gaseous CHF2CH2, name: 2,2-difluoroethyl radical by ωB97X-D3(BJ) => d(C–C) 1.478 Å, shortest distance between bonded carbon and hydrogen atoms 1.081 Å, longest C–H bond distance 1.094 Å, shortest distance between bonded carbon and fluorine atoms 1.366 Å, longest C–F bond distance 1.379 Å
reactant complex of the gas-phase reaction Al(CH3CH(CH3)O)(CH3)2 + Si(OCH3)(OSiH3)3 → Al(OSi(OSiH3)3)(CH3CH(CH3)O)(CH3) + C2H6, singlet; second reactant: a molecular model of a methoxy group; surface modeled: silica by ωB97X-D3(BJ) => C–C distance (bond formed in the reaction) 3.43 Å, C–C Mayer bond order (bond formed in the reaction) 0.00
gaseous C2H, name: ethynyl radical by ωB97X-D3(BJ) => d(C–C) 1.200 Å, length of the C–H bond 1.067 Å, C-C-H angle 180 degrees
gaseous CMe, name: methylcarbon by ωB97X-D3(BJ) => d(C–C) 1.441 Å
gaseous CMe2⁻, doublet, anion of: dimethylcarbon by ωB97X-D3(BJ) => C-C distance (center to ligand) 1.508 Å, C-C-C angle (at the central atom) 107 degrees